DFT results

We ran r2SCAN meta-GGA on Sc2InAl3N6 (space group P-3m1) (+1.6% biaxial strain in the (0001) plane) and found that its lowest zone-centre optic mode frequency (negative when imaginary) is 94.60 1/cm, its lattice thermal conductivity at 300 K, averaged over x, y and z is 8.161 W/mK, its lattice thermal conductivity κ⊥ (normal to c) at 300 K is 8.873 W/mK, its lattice thermal conductivity in the c direction at 300 K is 6.736 W/mK and its orientation-averaged phonon thermal conductivity at 300 K for isotopically pure material is 8.164 W/mK.

We ran PET-MAD-S 1.6 (machine-learned potential) on KNa2Au3P2 (space group R-3m, No. 166) (sheared by +1.5% between the [1-100] and [0001] axes) and found that its lowest zone-centre optic mode frequency (negative when imaginary) is 42.16 1/cm.

We ran DFT (PBEsol) on antiperovskite La3InO (space group Pm-3m) and found that its lowest zone-centre optic mode frequency (negative when imaginary) is 88.18 1/cm, its λ is 0.299 and its electronic mean free path ℓ at 300 K is 8.215 nm.

When Sc3As2S (space group Immm, No. 71) is calculated with DFT-LDA, the lowest zone-centre optic mode frequency (negative when imaginary) is 114.5 1/cm.

We ran HSE06 hybrid DFT on K2BaSnI6 (space group R3, No. 146) (+1.6% strain applied along the [11-20] axis) and found that its lowest zone-centre optic mode frequency (negative when imaginary) is 29.10 1/cm.

When YScIn2N4 (space group I4/mmm, No. 139) is calculated with PET-OMat-S+D3(BJ) (machine-learned potential), the lowest zone-centre optic mode frequency (negative when imaginary) is 75.10 1/cm.

We ran DFT (PBEsol) on BaSnZnSb2 (space group Cmc21, No. 36) (under an applied pressure of 2 GPa) and found that its lowest zone-centre optic mode frequency (negative when imaginary) is 42.26 1/cm.

When Ti3Mo2Pt (space group P4/mmm, No. 123) is calculated with DFT (PBEsol), the lowest zone-centre optic mode frequency (negative when imaginary) is 69.50 1/cm.

We ran rVV10 on Hf2TiS5Se (space group Cm, No. 8) (+1.5% strain applied along the [100] axis) and found that its lowest zone-centre optic mode frequency (negative when imaginary) is -82.57 1/cm.

When TiPdCuIn (space group F-43m, No. 216) is calculated with HSE06 hybrid DFT, the lowest zone-centre optic mode frequency (negative when imaginary) is 116.7 1/cm.

When MoPd4 (space group I4/m) (+1% biaxial strain in the (001) plane) is calculated with r2SCAN meta-GGA, the lowest zone-centre optic mode frequency (negative when imaginary) is 139.4 1/cm.

When Cs2H2SSe (space group Pm, No. 6) is calculated with r2SCAN meta-GGA, the lowest zone-centre optic mode frequency (negative when imaginary) is 21.16 1/cm, the mean high-frequency relative permittivity is 2.764 and the long-wavelength refractive index n∞ averaged over polarisation directions is 1.663.

We ran HSE06 hybrid DFT on Rb2VMnF6 (space group Fm-3m) and found that its lowest zone-centre optic mode frequency (negative when imaginary) is 91.83 1/cm.

We ran PET-OMat-S (machine-learned potential) on LaAlTe2 (space group Pm) and found that its lowest zone-centre optic mode frequency (negative when imaginary) is 72.86 1/cm.

When AlB2-type ScB2 (-1.6% (0001) biaxial strain) is calculated with r2SCAN meta-GGA, the lowest zone-centre optic mode frequency (negative when imaginary) is 424.5 1/cm.

When LaPt3Al2 (space group P6/mmm, No. 191) (sheared by +6.75% between the [0001] and [11-20] axes) is calculated with PET-OMAD-S (machine-learned potential), the lowest zone-centre optic mode frequency (negative when imaginary) is -34.80 1/cm.